{"formula": "Si-O bond breaking by H3PO4(aq) in SiO2 modeled as a Si(OH)3-OSiH3 cluster", "case": "6 further explicit waters, etchant at 1 mol/L, associative path", "xc": "ωB97M-V/SMD//B3LYP-D4", "remark": "this method missed its lab check; a structure keeps a stray imaginary mode", "electronic energy of the adduct intermediate IM2 with respect to the separated reactants [kJ mol⁻¹]": -20.0}